{"compound": "ScLiO2", "space_group": "#92", "method": "hybrid DFT (HSE06)", "calculated min. direct gap [eV]": 5.761}
{"compound": "epsilon-Bi2O3", "system": "(001) face, 5.6 Å thin film", "method": "DFT-PBEsol", "average nearest-neighbor distance [Å]": 2.114, "z_max − z_min of the slab's atomic positions [Å]": 5.077, "smallest interatomic separation [Å]": 2.075}
{"compound": "PtSSe", "system": "P substituting for Se in a sheet, 1 in 12", "method": "DFT-PBE", "remark": "doubtful", "work function Φ [eV]": 5.19}
{"compound": "V6WN7", "space_group": "#148", "system": "neutral N interstitial (N_i), 28-atom host supercell, chemical potentials taken from the elemental phases", "method": "vdW-DF-cx", "remark": "doubtful: it includes the strain energy of another functional's geometry", "formation energy [eV]": 3.55}